Task: estimate the DD-r²SCANH with spin-orbit coupling result for Ag2ZnAlF7 (space group Imma, no. 74).
Answer: theoretical band gap Eg 6.47 eV

Q: What does hybrid DFT (HSE06) give for Gd3(BO3)2F3 (space group C2/c, no. 15)?
A: The theoretical band gap Eg is 7.36 eV.

Task: estimate the DFT (r2SCAN) result for Fe3Pd8 (space group C2/m, no. 12).
Answer: maximum local magnetic moment 3.53 Bohr magnetons, magnetization 0.90 T, magnitude of the spin polarisation P at the Fermi energy 50 % and energy by which FM order is favored over the best competing order 39 meV per magnetic atom

Task: estimate the DFT (r2SCAN) result for LuScSi (space group I4/mmm, no. 139).
Answer: mean atomic volume 21.8 A^3/atom

Task: estimate the DFT (r2SCAN) result for Fe8Ga(001) (space group I4/mmm, no. 139).
Answer: E_vac − EF 3.90 eV

Q: What does r²SCAN+U give for Sc2MoO6 (space group P321, no. 150)?
A: The theoretical density is 4.47 g/cm^3 and the E_compound − E_competing phases is 30 meV atom⁻¹.

Task: estimate the DFT (r2SCAN) result for delta-AuSn (space group P6_3/mmc, no. 194).
Answer: minimum site-exchange energy of two unlike atoms 1.08 eV

Task: estimate the hybrid DFT (HSE06) result for Ho2Sn2O7 pyrochlore (remark: 4f levels left out).
Answer: theoretical band gap Eg 4.53 eV

Q: What does DFT (r2SCAN) give for DyMgAg (space group P-62m, no. 189)?
A: The theoretical density is 7.03 g/cm^3, the E_compound − E_competing phases is -21 meV atom⁻¹ and the Fermi-level density of states is 0.75 per eV per atom.

Task: estimate the DFT (r2SCAN) result for the (11-20) surface of FeGa (space group R-3m).
Answer: surface energy 1.38 J/m²

Task: estimate the r²SCAN+rVV10 result for the (102) surface of Ag2BeSiTe4 (space group I-4).
Answer: semi-local DFT electron affinity (EA) 3.90 eV and ionization energy (IE) calculated with a semilocal XC functional 5.26 eV

Task: estimate the py-sc-fermi, on r²SCAN's energies with HSE06's band edges result for ordered Mg0.5Zn0.5Se0.5S0.5 (space group P3m1, no. 156).
Answer: common logarithm of the number of mobile holes per cubic centimetre at 300 K 9.4

Task: estimate the hybrid DFT (HSE06) result for Ca4Bi2O9 (space group P-3c1, no. 165).
Answer: theoretical band gap Eg 3.14 eV

Task: estimate the DFT (r2SCAN) result for the neutral N vacancy (V_N) in MgSnN2 (space group Pna2_1, no. 33) (remark: unsure).
Answer: total magnetic moment change ΔM upon vacancy formation 0.00 Bohr magnetons

Q: What does DFT (r2SCAN) give for Bi3InO7 (space group C222_1, no. 20)?
A: The mean atomic volume is 14.5 A^3/atom.

Q: What does DFT (r2SCAN) give for the (101) surface of Ag4As2O5 (space group Pnna)?
A: The VBM depth below vacuum is 5.77 eV.

Q: What does DFT (r2SCAN) give for TiTaN(010) (space group Cmmm, no. 65)?
A: The surface energy is 2.66 J/m².

Task: estimate the DFT (r2SCAN) result for Ba5(BO3)3F (space group Pnma, no. 62).
Answer: magnetic moment per atom 0.00 μB per atom

Task: estimate the DFT (r2SCAN) result for FeSn2 (space group Fddd, no. 70).
Answer: minimum site-exchange energy of two unlike atoms 1.89 eV

Task: estimate the DFT (r2SCAN) result for LiAgO (space group I4/mmm).
Answer: mean atomic volume 13.2 A^3/atom

Task: estimate the DFT (r2SCAN) result for Hf2Ta3Si4 (space group P21/c).
Answer: elongation of the equilibrium crystal habit 1, flatness of the Wulff construction 1.116, percentage area of the main crystallographic form in the equilibrium habit 18 %, area-weighted mean surface energy from the Wulff construction 2.26 J/m², ΔEf (5 nm particle) -0.516 eV atom⁻¹ and sphericity of the Wulff shape 0.95

Q: What does RPBE give for Hf2Zr2O(111) (space group P4/mmm, no. 123) (slab: large)?
A: The adsorption energy of atomic hydrogen at the GGA-RPBE level is -1.26 eV.

Task: estimate the DFT (r2SCAN) result for Rb4In2S5 (space group P-1, no. 2).
Answer: magnetic moment per atom 0.00 μB per atom

Task: estimate the r²SCAN+U result for the neutral O vacancy (V_O) in Li4Ni3Sn5O16 (space group P1, no. 1) (O-rich conditions).
Answer: E_form 1.23 eV

Q: What does DFT (r2SCAN) give for CdBe4Te5 (space group I-4m2, no. 119)?
A: The shear modulus is 32 GPa and the tensile modulus is 81 GPa.

Task: estimate the r²SCAN+rVV10 result for orthorhombic CsSrCl3 (space group Pnma, no. 62).
Answer: theoretical density 3.13 g/cm^3, E_compound − E_competing phases 18 meV atom⁻¹ and cohesive energy per atom 4.03 eV atom⁻¹

Q: What does DFT (r2SCAN) give for TaPt3(0001) (space group P6_3/mmc, no. 194)?
A: The E_vac − EF is 5.16 eV.

Task: estimate the r²SCAN+rVV10 result for AgCu2SbSe4(101) (space group I-42m, no. 121).
Answer: surface energy 0.44 J/m²

Q: What does G0W0 with spin-orbit coupling give for Sr2AuP (space group P2_1/m, no. 11)?
A: The theoretical band gap Eg is 1.39 eV.

Task: estimate the hybrid DFT (HSE06) result for GdLuO3 (space group Pnma, no. 62).
Answer: theoretical smallest direct gap 6.08 eV

Task: estimate the DFT (r2SCAN) result for the (111) surface of HfZr2Mn8Al (space group Cm).
Answer: surface energy 1.98 J/m²

Task: estimate the DFT (r2SCAN) result for RbAlSiO4 (space group Pna2_1, no. 33).
Answer: K0 49 GPa